Simulation summary

When NbVReWS8 in Pmm2 is calculated with LDA, the enthalpy of formation is -0.97 eV per atom. When HfCrN2 in Imm2 is calculated with PET-OMat-S (machine-learned potential), the enthalpy of formation is -1.00 eV per atom. We ran PBE+D3(BJ) on the tungsten molybdenum sulfide WMoS4 in P-3m1 and found that its enthalpy of formation is -0.99 eV per atom. When the gold indium selenide AuInSe2 in P3m1 is calculated with r²SCAN (remark: doubtful: it includes the strain energy of another functional's geometry), the enthalpy of formation is -0.32 eV per atom. When the yttrium gallium carbide Y3GaC in Pm-3m is calculated with PW91 (remark: doubtful: it includes the strain energy of another functional's geometry), the enthalpy of formation is -0.55 eV per atom. When the barium scandium oxide Ba3Sc2O6 in I4/mmm is calculated with MACE-MPA-0 (machine-learned potential), the enthalpy of formation is -3.17 eV per atom. We ran PBEsol on arsenic monosulfide (AsS) in Fm-3m and found that its enthalpy of formation is -0.01 eV per atom. In the lab, AsS (α, realgar, P21/c) shows a formation enthalpy of -36 kJ/mol (298.15 K). We ran PBE on CrW3N4 in R-3m (remark: doubtful) and found that its enthalpy of formation is -0.02 eV per atom.